crystal, symmetry, system, functional, valence band maximum below the vacuum level [eV]
AlLiRb₂H₆(110) surface, Fm3̄m, t_film = 8.4 Å, r²SCAN, 4.47
PdSr₂O₄(010) surface, Pbam, t_film = 9.8 Å, HISS+SOC, 5.47
In₄RbI₅, -, "thin film exposing the (100) face, ~11 Å thick ({310} of the parent cubic lattice), outermost In replaced by Au", HSEsol, 5.25
ordered In₀.₅Al₀.₅S(100) surface, C2, t_film = 10.0 Å, optB88-vdW, 4.85